First-principles data

c-boron nitride, chlorine interstitial (Cl_i), charge state +1 by PBEsol (remark: from a small supercell, whose images affect the defect strongly; rough, as its distortion may be an artifact of one k-point) => minimum chlorine–boron separation r_min 1.59 Å, minimum chlorine–nitrogen separation r_min 1.65 Å, 2nd shortest Cl-N interatomic distance around Cl 1.71 Å